* Ga<sub>2</sub>In<sub>2</sub>Se<sub>3</sub>Te (P3m1): HSE06@PBE calculated band gap 0.76 eV
* SnZrSe<sub>4</sub>, 2D sheet, in-plane strain: -2.4%, biaxial: RPBE calculated band gap 0.00 eV